Computed values

r2SCAN+rVV10 predicts that Br1 Cl6 Rb2 Sb1 (P-1, No. 2) has an electron occupation of the 4p subshell per rubidium atom of 6.0, an occupied Rb 4p band centre relative to the VBM of -9.67 eV, an electron occupation of the 5s subshell per antimony atom of 1.3, an occupied Sb 5s band centre relative to the VBM of -11.11 eV, an electron occupation of the 5p subshell per antimony atom of 2.2 and an electron occupation of the 4p subshell per bromine atom of 5.7.
r²SCAN gives Ti2Pd2InGa (P-6m2) an electron occupation of the 3d subshell per titanium atom of 2.8, a centroid of the occupied Ti 3d PDOS (E$_{F}$ = 0) of -1.76 eV, an electron occupation of the 4d subshell per palladium atom of 9.2, a centroid of the occupied Pd 4d PDOS (E$_{F}$ = 0) of -3.76 eV, an electron occupation of the 5s subshell per indium atom of 1.2 and a centroid of the occupied In 5s PDOS (E$_{F}$ = 0) of -6.44 eV.
r²SCAN gives Fe2 Ni5 Pt5 (C2/m, No. 12) an electron occupation of the 3d subshell per iron atom of 6.5, a centroid of the occupied Fe 3d PDOS (E$_{F}$ = 0) of -3.79 eV, an electron occupation of the 3d subshell per nickel atom of 8.8, a centroid of the occupied Ni 3d PDOS (E$_{F}$ = 0) of -2.05 eV, an electron occupation of the 5d subshell per platinum atom of 9.0 and a centroid of the occupied Pt 5d PDOS (E$_{F}$ = 0) of -3.81 eV.
r2SCAN+rVV10 gives Ca2 Ce1 Se6 Tl3 (C2/m, No. 12) an electron occupation of the 4p subshell per selenium atom of 4.7 and a centroid of the occupied Se 4p PDOS (E$_{F}$ = 0) of -1.65 eV.